{"formula": "hydroxylated monoclinic HfO2 (-111) facet with 2.3 terminal OH and 2.3 μ-OH groups per nm²", "case": "surface Hf atom (bonded to 6 O, and to F of the adsorbate; 1.9 Å below the adsorbate-free surface's top heavy atom) beside intact adsorbed hexafluorobutadiene, adsorbed at a surface density of 0.76 × 10¹⁴ per cm²", "xc": "r2SCAN on r2SCAN+rVV10 geometries", "remark": "a bond of the surface opens", "Hf Bader charge (ground state) [e]": 2.65, "Hf Bader charge (core-hole state, incl. hole charge) [e]": 2.79}
{"formula": "pristine (100) surface of TiN", "case": "ZrCl4 adsorbed on a full inhibitor layer of butanethiol (bound by BuSH → C4H9S* + ½ H2; 5.6 per nm²), less one molecule per cell,, supercell area of 1.78 nm²", "xc": "r2SCAN+rVV10", "remark": "not checked against measurements; its electronic state is in doubt; the reference layer relaxed to a lower form", "ΔE_ads for the molecularly adsorbed state (negative = stable) [eV]": -0.37}
{"formula": "Ru(0001) (clean surface)", "case": "reaction Ru(acac)2(CO)2 → Ru(acac)2(CO)* + CO* (Ru(acac)2(CO)2 = bis(acetylacetonato)dicarbonylruthenium) at a full inhibitor layer of aniline (bound by aniline → C6H6N* + ½ H2; 1.9 per nm²), 1.57 nm² surface unit cell, gas-phase pressure of 10 Pa", "xc": "transition-state theory on rev-vdW-DF2//r2SCAN+rVV10", "remark": "not checked against measurements; the product can fall back, so it assumes a further step that takes 1 s; with estimated vibrations", "base-10 logarithm of the per-site net rate in s⁻¹ at 150 °C, assuming no competing reactions": 1.0, "base-10 logarithm of the per-site net rate in s⁻¹ at 250 °C, assuming no competing reactions": 1.0, "base-10 logarithm of the per-site net rate in s⁻¹ at 350 °C, assuming no competing reactions": 0.8}
{"formula": "perovskite BaZrO3 with 1 Ca for Ba in 8 formula units", "case": "stress-free, space group Pm, pseudocubic axes a ≤ b ≤ c", "xc": "DFT-PBEsol", "remark": "the same calculation in r2SCAN+rVV10 missed its lab check; the cell is polar, so this may be a frozen ferroelectric's response", "soft-mode frequency (E ∥ a) [cm-1]": 114, "soft-mode frequency (E ∥ b) [cm-1]": 122, "frequency of the soft mode polarized along c [cm-1]": 128, "fraction of the a-axis ionic permittivity due to the soft mode": 0.16, "soft-mode fraction of the ionic dielectric tensor component ε_ion,bb": 0.12, "soft-mode fraction of the ionic dielectric tensor component ε_ion,cc": 0.12}